Q: What does DFT (PBEsol) give for amorphous Ru36Al54C10 (melt-quenched) (remark: some light atoms bonded to each other; not fully relaxed; a learned potential made the glass)?
A: The smallest distance between two carbon atoms is 1.39 Å, the shortest d(C–Ru) is 1.88 Å, the shortest d(C–Al) is 1.93 Å, the smallest distance between two ruthenium atoms is 2.63 Å, the shortest d(Ru–Al) is 2.35 Å and the smallest distance between two aluminum atoms is 2.43 Å.